First-principles data

[r²SCAN] Ga3AlN4 (space group Pm), Pm-ordered, unlike-pair fraction 33% (remark: doubtful: it includes the strain energy of another functional's geometry): energy per atom referenced to the Pm-ordered phase with 38% unlike pairs = 0.627 meV/atom